Sr2La4Sn3O2 [I4/mmm] | DFT (r2SCAN) | lattice constant a 5.006 Å | lattice constant c 26.43 Å | density 5.611 g/cm³ | mean distance to the nearest neighbour 2.781 Å | shortest distance between two atoms 2.523 Å
1T-TiTe2 [P-3m1, trigonal] | rev-vdW-DF2 | lattice constant a 3.753 Å | lattice constant c 6.519 Å [expt.: a = 3.76, c = 6.52 Å (CdI2 type)]
BaGaAl [P-6m2] | DFT (r2SCAN) | lattice constant a 4.472 Å | lattice constant c 5.201 Å | density 4.315 g/cm³ | mean distance to the nearest neighbour 2.943 Å | shortest distance between two atoms 2.582 Å
Ti2Pt2Pd [P4/mbm] | DFT (r2SCAN) | lattice constant a 7.351 Å | lattice constant c 2.957 Å | density 12.31 g/cm³ | mean distance to the nearest neighbour 2.609 Å | shortest distance between two atoms 2.545 Å
monoclinic In4Ga2As3Sb3 [Pm, monoclinic] | DFT (r2SCAN) | lattice constant a 7.582 Å | lattice constant b 4.377 Å | lattice constant c 10.76 Å
ilmenite-type LiNbO3 [R-3, rhombohedral], vanadium-on-Nb substitution, 1 in 8 | hybrid DFT (HSE06) | lattice constant a 5.162 Å | lattice constant c 14.29 Å | mean distance from the doped site to its 6 nearest neighbours 1.908 Å | change in volume per atom -1.387 %
VSe [Cmcm], Nb substituting for V, 1 in 16 | DFT (r2SCAN) | lattice constant a 3.835 Å | lattice constant b 6.379 Å | lattice constant c 6.056 Å
tetragonal Y2PtGa8 [P4/mmm, tetragonal] | DFT (r2SCAN) | lattice constant a 4.318 Å | lattice constant c 11.02 Å
tetragonal Fe5Co2Pd2Ni [P4/mmm, tetragonal], Cr-on-Fe substitution (next to 4 Co, 4 Fe and 4 Pd), 4% Cr | DFT (PBEsol) (remark: doubtful) | lattice constant a 2.641 Å | lattice constant c 16.98 Å | mean distance from the doped site to its 12 nearest neighbours 2.573 Å | change in volume per atom -0.014 %
K2FeGeTe4 [I-42m] | DFT (r2SCAN) | lattice constant a 8.593 Å | lattice constant c 7.121 Å
HgZn7S7Te [Pm] | DFT (r2SCAN) | lattice constant a 6.805 Å | lattice constant b 3.911 Å | lattice constant c 12.85 Å | β of the conventional cell 90.10 °
L12-ordered CoPt3, Ni-on-Pt substitution, 1 in 24 | DFT (r2SCAN) | lattice constant a 3.858 Å | mean distance from the doped site to its 12 nearest neighbours 2.690 Å | change in volume per atom -0.884 %
BaNi2As2O8 [R-3] | hybrid DFT (HSE06) | lattice constant a 4.950 Å | lattice constant c 24.17 Å [expt.: a = 4.94, c = 23.43 Å (4.2 K)]
triclinic MgCd3S3Se [P1, triclinic] | hybrid DFT (HSE06) | lattice constant a 4.169 Å | lattice constant b 7.207 Å | lattice constant c 7.232 Å
orthorhombic TiPdSi [Pnma, orthorhombic], Mo-on-Ti substitution, 25% Mo | DFT (r2SCAN) | lattice constant a 6.319 Å | lattice constant b 3.756 Å | lattice constant c 7.363 Å | mean distance from the doped site to its 15 nearest neighbours 2.930 Å | change in volume per atom -0.891 %
Sn2Ge11Si3 [Pm] | DFT (r2SCAN) | lattice constant a 7.043 Å | lattice constant b 4.060 Å | lattice constant c 13.47 Å
L12 Pt3Ag, Sc-on-Pt substitution, 1 in 24 | DFT (r2SCAN) | lattice constant a 3.977 Å | mean distance from the doped site to its 12 nearest neighbours 2.802 Å | change in volume per atom 0.625 %
monoclinic Ba2LaNbO6 [C2/m, monoclinic], Zn-on-Nb substitution, 1 in 4 | DFT (r2SCAN) | lattice constant a 10.49 Å | lattice constant b 6.077 Å | lattice constant c 6.147 Å | mean distance from the doped site to its 6 nearest neighbours 2.029 Å | change in volume per atom -1.230 %
trigonal SnPt3S4Se4 [P-3m1, trigonal], Te-on-S substitution (site 1 of 2), 1 in 16 | r2SCAN+D3(BJ) | lattice constant a 3.671 Å | lattice constant c 21.83 Å | mean distance from the doped site to its 3 nearest neighbours 2.631 Å | change in volume per atom 1.670 %
orthorhombic NbMo3S4Se4 [Pmm2, orthorhombic], Cl-on-S substitution (next to 3 Mo), 1 in 16 | r2SCAN+D3(BJ) | lattice constant a 3.278 Å | lattice constant b 12.52 Å | lattice constant c 5.673 Å | mean distance from the doped site to its 3 nearest neighbours 2.487 Å | change in volume per atom -0.376 %
monoclinic Au3Ag7In2 [P2/m, monoclinic] | DFT (r2SCAN) | lattice constant a 3.873 Å | lattice constant b 4.178 Å | lattice constant c 14.72 Å
ScTiCu4Al2 [I41/amd] | DFT (r2SCAN) | lattice constant a 6.077 Å | lattice constant c 12.10 Å | density 5.963 g/cm³ | mean distance to the nearest neighbour 2.593 Å | shortest distance between two atoms 2.574 Å
tetragonal BeAg2SiTe4 [I-4, tetragonal], Zn-on-Ag substitution (site 1 of 2), 1 in 16 | DFT (r2SCAN) | lattice constant a 6.249 Å | lattice constant c 11.52 Å | mean distance from the doped site to its 4 nearest neighbours 2.687 Å | change in volume per atom 0.144 %
trigonal Ba3ScIr2O9 [P-3m1, trigonal], K-on-Ba substitution (site 1 of 2), 1 in 6 | DFT (r2SCAN) | lattice constant a 5.731 Å | lattice constant c 7.000 Å | mean distance from the doped site to its 12 nearest neighbours 2.872 Å | change in volume per atom -1.325 %